crystal  system  theory  remark  result
clean Cu(111) surface  reaction C6H9* + H2 → hexyne + H* at a full inhibitor layer of 3-hexyne (bound by hexyne → C6H9* + ½ H2; 2.7 per nm²), in-plane cell area 1.48 nm², pressure of the gas 10 Pa  transition-state theory on r2SCAN+rVV10  this method missed its lab check on layers' densities and losses; a higher saddle may lie on the way; the loss may only thin the layer  log10 of the net turnover frequency in s⁻¹ at 150 °C, neglecting competing reactions -3.0; log10 of the net turnover frequency in s⁻¹ at 250 °C, neglecting competing reactions -1.8; log10 of the net turnover frequency in s⁻¹ at 350 °C, neglecting competing reactions -1.0; log10 of the net turnover frequency in s⁻¹ at 450 °C, neglecting competing reactions -0.4
amorphous Si3N4 with 4.3 NH2 and 4.3 NH per nm²  reaction Mo(CO)6 → MoC6O6(NH2)* (in which the surface's Si-N bond parts, with what it took from the surface in brackets) at a full inhibitor layer of acetic acid (bound by AcOH + NH2* → C2H3O2* + NH3; 4.3 per nm²), less one molecule per cell,, 1.16 nm² cell, gas at 10 Pa  transition-state theory on ωB97M-V//r2SCAN+rVV10  not checked against measurements; its edge-sharing tetrahedra may be unusually reactive; one patch of a glass that a learned potential made; the slab has a lower form; with estimated vibrations  log10 of the net turnover frequency in s⁻¹ at 150 °C, neglecting competing reactions -14.6; log10 of the net turnover frequency in s⁻¹ at 250 °C, neglecting competing reactions -11.9; log10 of the net turnover frequency in s⁻¹ at 350 °C, neglecting competing reactions -10.1
amorphous Si2N2O with 1.7 NH2, 3.4 OH and 3.4 NH per nm²  reaction O-H* + B2H6 → O-BH2* + BH3* + H2 (with further changes of bonds), 1.18 nm² cell, gas at 10 Pa  transition-state theory on ωB97M-V//r2SCAN+rVV10  r2SCAN+rVV10 missed its lab check on sticking probabilities; a lower path may exist; its edge-sharing tetrahedra may be unusually reactive; one patch of a glass that a learned potential made; other bonds change too; the slab has a lower form  log10 of the net turnover frequency in s⁻¹ at 150 °C, neglecting competing reactions -5.8; log10 of the net turnover frequency in s⁻¹ at 250 °C, neglecting competing reactions -4.5; log10 of the net turnover frequency in s⁻¹ at 350 °C, neglecting competing reactions -3.6; log10 of the net turnover frequency in s⁻¹ at 450 °C, neglecting competing reactions -2.9
hydroxylated m-ZrO₂(1̄11) with 4.5 × 10¹⁴ bridging OH/cm²  reaction O-H* + Hf(NMe2)4 → O-Hf(NMe2)3* + HNMe2 (Hf(NMe2)4 = tetrakis(dimethylamido)hafnium) at a full inhibitor layer of aniline (bound by aniline + OH* → C6H6N* + H2O; 2.3 per nm²), in-plane cell area 1.33 nm², pressure of the gas 10 Pa  transition-state theory on HSE06-D3(BJ)//r2SCAN+rVV10  not checked against measurements; from a constrained structure, not a true saddle; the top may be a constrained point on the way into the layer; with estimated vibrations  log10 of the net turnover frequency in s⁻¹ at 150 °C, neglecting competing reactions 4.0; log10 of the net turnover frequency in s⁻¹ at 250 °C, neglecting competing reactions 3.2; log10 of the net turnover frequency in s⁻¹ at 350 °C, neglecting competing reactions 2.2
amorphous Ta₂O₅ with 4.7 OH/nm²  reaction Mo(CO)6 → Mo(CO)5* + CO, in-plane cell area 1.27 nm², pressure of the gas 10 Pa  transition-state theory on r2SCAN+rVV10  this method missed its lab check on sticking probabilities; one patch of a glass that a learned potential made; the slab has a lower form  log10 of the net turnover frequency in s⁻¹ at 150 °C, neglecting competing reactions -6.1; log10 of the net turnover frequency in s⁻¹ at 250 °C, neglecting competing reactions -5.0; log10 of the net turnover frequency in s⁻¹ at 350 °C, neglecting competing reactions -4.3; log10 of the net turnover frequency in s⁻¹ at 450 °C, neglecting competing reactions -3.7
amorphous Al₂O₃ with 7.2 OH/nm²  reaction O-[C4H12NSi]* + MoO2Br2 → O-MoOBr2(O[C4H12NSi])* at a full inhibitor layer of bis(dimethylamino)dimethylsilane (bound by SiMe2(NMe2)2 + H* → SiC4H12N* + C2H7N; 1.8 per nm²), less one molecule per cell,, in-plane cell area 1.11 nm², pressure of the gas 10 Pa  transition-state theory on r2SCAN+rVV10  not checked against measurements; an unconfirmed saddle; one patch of a glass that a learned potential made; other bonds change too; the product can fall back, so it assumes a further step that takes 1 s; the slab has a lower form; with estimated vibrations  log10 of the net turnover frequency in s⁻¹ at 250 °C, neglecting competing reactions -4.7; log10 of the net turnover frequency in s⁻¹ at 400 °C, neglecting competing reactions -6.4; log10 of the net turnover frequency in s⁻¹ at 550 °C, neglecting competing reactions -7.8
clean Ru(0001) surface  reaction Hf(NMe2)4 → C8H23HfN4* + H* (by C-H scission; Hf(NMe2)4 = tetrakis(dimethylamido)hafnium) at a full inhibitor layer of 1,2,4-triazole (bound by triazole → C2H3N3*; 3.8 per nm²), less one molecule per cell,, in-plane cell area 1.57 nm², pressure of the gas 10 Pa  transition-state theory on optB88-vdW//r2SCAN+rVV10  not checked against measurements; an unconfirmed saddle; assumes that the H is carried off; with estimated vibrations  log10 of the net turnover frequency in s⁻¹ at 150 °C, neglecting competing reactions -1.2; log10 of the net turnover frequency in s⁻¹ at 250 °C, neglecting competing reactions -2.2; log10 of the net turnover frequency in s⁻¹ at 350 °C, neglecting competing reactions -2.9
amorphous SiO2 with 4.1 OH per nm²  reaction O-H* + MoO2Br2 → O-MoO2Br* + HBr at a full inhibitor layer of acetic acid (bound by AcOH + OH* → C2H3O2* + H2O; 3.4 per nm²), less one molecule per cell,, 1.45 nm² cell, gas at 10 Pa  transition-state theory on rev-vdW-DF2//r2SCAN+rVV10  not checked against measurements; one patch of a glass that a learned potential made; the slab has a lower form; with estimated vibrations  log10 of the net turnover frequency in s⁻¹ at 250 °C, neglecting competing reactions -2.4; log10 of the net turnover frequency in s⁻¹ at 400 °C, neglecting competing reactions -2.1; log10 of the net turnover frequency in s⁻¹ at 550 °C, neglecting competing reactions -1.8